With hybrid DFT (HSE06), we obtain for a configurationally random alloy of CdSnₓGe₁₋ₓAs₂ (x = 0.9) in I4̄2d, no. 122 a calculated electronic band gap of 0.29 eV.